First-principles data

| Compound | System | Method | Remark | Shift in the local vacuum level above the surface upon adsorption [eV] | Absolute Hirshfeld spin moment of the adsorbate [μ_B] |
|---|---|---|---|---|---|
| OH adsorbed on Si(111), with one OH on each top Si atom | coverage 0.87 × 10¹⁴ cm⁻², molecular state | r²SCAN+rVV10 | an idealized termination; a bond of the surface opens | 0.21 | 0.01 |